The reaction Si-N + H2O → Si-OH + H-N of one molecule with one Si-N bond in amorphous Si4O5N2 (at one 1.76 Å bond picked as typical, with the attacked Si bonded to 3 O and 1 N, and the leaving N to 3 Si at angles of 111° and 119° to the bond, with the molecule beside it, before it reacts) was studied in r2SCAN+rVV10 (remark: a learned potential made the glass), where its Si···N separation of the attacked centre and the leaving atom equals 1.76 Å, its Si–O_mol distance at the attacked Si equals 3.80 Å, its d(O_molecule–H_transferred) equals 0.97 Å and its d(N_leaving–H_transferred) equals 2.76 Å.

The reaction Si-N + H2 → Si-H + H-N of one molecule with one Si-N bond in a-SiN:H with 20 at.% H (Si₄₄N₆₂H₂₆ model) (post-reaction configuration for one typical 1.71 Å bond, original first shell of the attacked Si: 4 N, of the leaving N: 3 Si at 111° and 131° to the bond) was studied in r2SCAN+rVV10 (remark: the glass is a bond-switching model; the attacked bond doesn't fully break), where its Si···N separation of the attacked centre and the leaving atom equals 1.93 Å, its distance of the molecule's attacking hydrogen atom from the attacked silicon atom equals 1.50 Å, its attacking hydrogen–transferred hydrogen separation equals 2.26 Å and its d(N_leaving–H_transferred) equals 1.04 Å.

The reaction Si-N + H2S → Si-SH + H-N of one molecule with one Si-N bond in amorphous SiCN:H with a hydrogen content of 39 at.% (simulation cell Si₃₆N₂₂C₂₈H₅₄) (at one 1.77 Å bond picked for a low transition state, with the attacked Si bonded to 2 N and 2 C, and the leaving N to 1 H and 2 Si at angles of 116° and 118° to the bond, with the molecule beside it, before it reacts) was studied in r2SCAN+rVV10 (remark: the glass is a bond-switching model), where its Si···N separation of the attacked centre and the leaving atom equals 1.78 Å, its Si–S_mol distance at the attacked Si equals 4.55 Å, its d(S_molecule–H_transferred) equals 1.35 Å and its d(N_leaving–H_transferred) equals 2.30 Å.

Within r2SCAN+rVV10, the reaction Si-N + H2O → Si-OH + H-N of one molecule with one Si-N bond in amorphous SiOCN containing 11 atomic percent hydrogen (modeled as Si₄₀O₄₀N₁₈C₁₀H₁₄) (at one 1.68 Å bond picked for a low transition state, with the attacked Si bonded to 3 O and 1 N, and the leaving N to 1 H and 2 Si at angles of 118° and 125° to the bond, with the molecule beside it, before it reacts) (remark: the glass is a bond-switching model) is found to have a Si···N separation of the attacked centre and the leaving atom of 1.67 Å, a Si–O_mol distance at the attacked Si of 3.17 Å, a d(O_molecule–H_transferred) of 0.97 Å and a d(N_leaving–H_transferred) of 3.24 Å.

Within r2SCAN+rVV10, the reaction Si-N + HF → Si-F + H-N of one molecule with one Si-N bond in Si₂N₂O in non-crystalline form (with the unreacted molecule adjacent to a single typical 1.75 Å bond, target Si 4-fold coordinated by N, leaving N 3-fold by Si at 109° and 121° to the bond) (remark: a learned potential made the glass) is found to have a Si···N separation of the attacked centre and the leaving atom of 1.75 Å, a Si–F_mol distance at the attacked Si of 3.89 Å, a d(F_molecule–H_transferred) of 0.96 Å and a d(N_leaving–H_transferred) of 3.99 Å.

Within r2SCAN+rVV10, the reaction Si-N + H2 → Si-H + H-N of one molecule with one Si-N bond in amorphous SiBCN containing 8 atomic percent hydrogen (modeled as Si₂₈B₂₄N₅₄C₈H₁₀) (at one 1.75 Å bond picked as typical, with the attacked Si bonded to 4 N, and the leaving N to 1 B and 2 Si at angles of 109° and 129° to the bond, with the molecule beside it, before it reacts) (remark: the glass is a bond-switching model) is found to have a Si···N separation of the attacked centre and the leaving atom of 1.76 Å, a distance of the molecule's attacking hydrogen atom from the attacked silicon atom of 3.55 Å, an attacking hydrogen–transferred hydrogen separation of 0.75 Å and a d(N_leaving–H_transferred) of 3.67 Å.

Within r2SCAN+rVV10, the reaction Si-N + H2S → Si-SH + H-N of one molecule with one Si-N bond in Si₃N₄ in non-crystalline form (post-reaction structure, one 1.78 Å bond selected for a low transition state, 4 N on the attacked Si, 3 Si on the leaving N, angles to that bond at N of 116° and 125°) (remark: a learned potential made the glass; other bonds change too; the molecule splits at another bond first; the attacked bond doesn't fully break) is found to have a Si···N separation of the attacked centre and the leaving atom of 2.13 Å, a Si–S_mol distance at the attacked Si of 2.28 Å, a d(S_molecule–H_transferred) of 2.34 Å and a d(N_leaving–H_transferred) of 1.03 Å.

The reaction Si-N + HF → Si-F + H-N of one molecule with one Si-N bond in Si₅₂N₅₆H₁₆ supercell representing Si-rich amorphous SiN:H with 13 at% H (with the unreacted molecule adjacent to a single typical 1.75 Å bond, target Si 4-fold coordinated by N, leaving N 3-fold by Si at 118° and 127° to the bond) was studied in r2SCAN+rVV10 (remark: the glass is a bond-switching model), where its Si···N separation of the attacked centre and the leaving atom equals 1.74 Å, its Si–F_mol distance at the attacked Si equals 3.83 Å, its d(F_molecule–H_transferred) equals 0.97 Å and its d(N_leaving–H_transferred) equals 3.46 Å.